r2SCAN+rVV10 run on monoclinic C10H10Cu2O12 in P2_1/c, monoclinic finished: m*h (23° off [101]) = 14 m0, m*h (10° off [10−1]) = 49 m0
r²SCAN run on triclinic KNa2CuF8 in P-1, triclinic finished: distance between the nearest copper and fluorine atoms = 1.76 angstrom, dNN(F–F) = 1.97 angstrom, distance between the nearest sodium and fluorine atoms = 2.25 angstrom, distance between the nearest potassium and fluorine atoms = 2.78 angstrom
r²SCAN run on NASICON-type BaZr4(PO4)6 finished: EFG tensor eigenvalue Vzz for Ba = -21.9 ×10²¹ V/m², barium electric field gradient (EFG) asymmetry parameter = 0.00, modulus of the barium nuclear quadrupole coupling e²Qq/h = 125 MHz, highest Ba NQR frequency = 62.6 MHz, EFG tensor eigenvalue Vzz for P = 0.75 ×10²¹ V/m², phosphorus electric field gradient (EFG) asymmetry parameter = 0.56
r²SCAN run on monoclinic SrPdAu11 in C2/m, monoclinic finished: ρλ product along the least favorable axis = 23.7 ×10⁻¹⁶ Ω m²